Task: estimate the r2SCAN+rVV10 result for C12H14N2 (P21).
Answer: volumetric mass density 1.26 g/cm3

Task: estimate the DFT-r2SCAN result for Hf2NbVGe2 (Immm).
Answer: K0 162 GPa